DFT results

HfTi2 (space group P-6m2)
functional: rev-vdW-DF2
calculated electronic band gap: 0.00 eV